Formula & Space group & Case & Functional & Result \\
\hline
Sc4AsTe3 & Cmmm, #65 & - & PET-OMAD-S (machine-learned potential) & lowest zone-center optical phonon frequency (negative if imaginary) 57.51 cm-1 \\
α-NbPd3 & - & (001) plane strained biaxially by +2.4% & TM & calculated bandgap 0.00 eV \\